Task: estimate the transition-state theory on rev-vdW-DF2//r2SCAN+rVV10 result for tetrakis(dimethylamido)zirconium adsorbed on a full inhibitor layer of acetylacetone (enol) (bound by Hacac → C5H7O2* + ½ H2; 2.7 per nm²) on bare W(110) (1.48 nm² cell, gas at 10 Pa) (remark: not checked against measurements; with estimated vibrations).
Answer: common logarithm of the fraction of sites occupied by the intact molecule at equilibrium at 250 °C, disregarding reactions -9.7

Task: estimate the r2SCAN result for O migration along the hcp Ru (10-13)[1-210] symmetric tilt GB (remark: this method missed its lab check).
Answer: activation energy for diffusion along [1-210] (including any defect formation energy) 0.60 eV, activation energy for diffusion along [30-3-2] (including any defect formation energy) 2.05 eV, change in diffusion activation energy from bulk to boundary (direction of lowest activation energy) -0.53 eV and Q_gb,min − Q_bulk + E_seg -1.61 eV

Q: What does LDA give for anion-substituted WZ Zn0.67Mg0.33O ([Se] = 2.08% of anions) (σ = 0, single SQS configuration, Zn32Mg16O47Se) (remark: not checked against measurements)?
A: The stiffened longitudinal acoustic velocity along c is 6.77 km s⁻¹.

Task: estimate the r2SCAN result for Si substitution for Rh at the coincidence-lattice interface between RhAl(110) and O-terminated α-quartz SiO2(0001) (minimum-energy site, areal solute density 1/1.25 nm⁻², commensurate 10:6 surface cells, θ = 0°, ε(SiO2) = 0.9%, -1.1%) (remark: an idealized interface, with no sites tried inside the SiO2; the partner has distorted).
Answer: shortest Si-Rh distance from the solute 2.45 Å, shortest Si-Al distance from the solute 2.82 Å, shortest Si-O distance from the solute 3.37 Å, atoms-in-molecules (AIM) charge of the Si solute atom 0.50 e and Voronoi volume V_V of solute Si 16.0 Å^3

Q: What does scalar-relativistic PBE0 give for an isolated pair of neutral Na and Hf atoms (lowest electronic state found, relative to the separate atoms) (remark: not checked against measurements)?
A: The interaction energy at a separation of 0.6 Å is 625.6 eV, the interaction energy at a separation of 0.7 Å is 357.7 eV and the interaction energy at a separation of 0.8 Å is 217.1 eV.

Task: estimate the ωB97M-V//ωB97X-D3(BJ) result for the electron-impact fragmentation of MoHF5 gas into a rearranged MoHF4⁺ cation and the atomic anion F⁻ (remark: not checked against measurements; spin-contaminated; lacks the spin-orbit correction).
Answer: thermochemical threshold at 0 K 9.18 eV

Task: estimate the B3LYP-D4/C-PCM with no outer waters result for [Zn(C4H4NO2)(H2O)5]⁺(aq) (octahedral, singlet, ligand bound by 1 amide N; ligand, in any protonation state: succinimidate).
Answer: oxygen–hydrogen bond length for the most positive hydrogen 0.971 Å, zero-point vibrational energy 533.7 kJ mol⁻¹ and coordination number of zinc 6

Task: estimate the RPBE on rescaled r2SCAN geometries result for a free-standing [001] nanowire (d = 0.78 nm) of titanium aluminide (P4/mmm, #123) (indices of the four-atom cell, 12 atoms per repeat, as Al6Ti6).
Answer: maximum magnetic moment per atomic site 1.13 Bohr magnetons, minimum atomic magnetic moment m_min (negative when opposite to the largest moment) -1.13 Bohr magnetons and summed site magnetic moments Σm_i per 12-atom cell 0.00 Bohr magnetons

Task: estimate the RPBE-D3//r2SCAN+rVV10 result for CHF3 adsorbate on the clean (110) face of rutile-structured TiO2 (intact molecule, surface coverage 0.87 nm^-2) (remark: not checked against measurements; depends on the slab's thickness).
Answer: binding energy to the surface (negative if bound) -0.34 eV

Q: What does B2GP-PLYP-D3(BJ)//ωB97X-D3(BJ) give for the gas-phase dissociative electron attachment e⁻ + Hf(MeCp)(NMe2) → Hf(MeCp) + NMe2⁻ (remark: not checked against measurements; a ground state's spin is unsure; spin-contaminated)?
A: The thermochemical threshold at 0 K is 3.51 eV.

Q: What does PBE0-D3(BJ) on r2SCAN+rVV10 geometries give for the reaction Hf-O + NH3 → Hf-NH2 + H-O of one molecule with one Hf-O bond in amorphous HfO2 (at one 2.25 Å bond picked as typical, with the attacked Hf bonded to 6 O, and the leaving O to 3 Hf at angles of 106° and 140° to the bond) (remark: a learned potential made the glass; the attacked bond doesn't fully break)?
A: The computed E_g(Γ) at the transition state is 6.08 eV and the computed cell bandgap at the Γ point after the reaction is 5.89 eV.

Task: estimate the RPBE//rev-vdW-DF2 result for the step from cyclo[CCHCHCH(O)CHCH]* and O* (initial state) to cyclo[CCCHCH(O)CHCH]* and OH* (final state) on the Mo(110) facet.
Answer: E_act vs. separately adsorbed reactants 1.46 eV